Compound	Space group	System	Theory	Remark	Mean electron mass [electron masses]
Mg2Zn2Se3Te	C2	-	vdW-DF-C09	-	0.14
Mg₄O₇Zn₃	R3̄m	-3% biaxial strain in the (0001) plane	r2SCAN meta-GGA	-	0.39
HfO₆Sc₂Sr	P4/mmm	-	r2SCAN meta-GGA	-	0.69
Rb2NiCl5	I4mm	-	r2SCAN meta-GGA	-	2.78
CsSe₂Ti	C2/c	-2% biaxial strain in the (100) plane	DFT (PBEsol)	doubtful: the gap is so narrow that the bands may be inverted	2.00
AlGaN₅ScY₂	Cm	-	SOGGA	doubtful	1.00
Cd₄CsO₂Rb₃S₄	P1	on the lattice of CsRb3Cd4O2Se4	DFT (PBEsol)	-	0.24
SrCaO4	C2	-	HLE17	-	1.59